amorphous multicomponent oxide with In, Ga and Zn cations in a mole ratio of 3:2:1, O atom (bonded to 1 In and 2 Ga; 2.89 Å from the defect) at an O vacancy (charge +2; the missing O was bonded to 4 In; nearest metals In at 2.3 Å, In at 2.4 Å, In at 2.6 Å, In at 2.7 Å and Ga at 3.3 Å); r²SCAN (remark: such values missed their lab check; a learned potential made the glass; the structure isn't a minimum in HSE06); ¹⁷O NMR quadrupolar coupling parameter C_Q: 5.70 MHz; electric-field-gradient (EFG) asymmetry η: 0.63
amorphous multicomponent oxide with In, Ga and Zn cations in a mole ratio of 1:4:1, O atom (bonded to 1 In, 1 Ga and 1 Zn; 3.26 Å from the defect) at an O vacancy holding two H (charge +2; as one H on metal and a hydroxyl; the missing O was bonded to 1 In, 1 Ga and 1 Zn; nearest metals Ga at 2.1 Å, Zn at 2.2 Å, In at 2.7 Å, Ga at 2.8 Å and Zn at 3.1 Å); LAK on r²SCAN geometries (remark: such values missed their lab check; a learned potential made the glass); ¹⁷O NMR quadrupolar coupling parameter C_Q: 4.64 MHz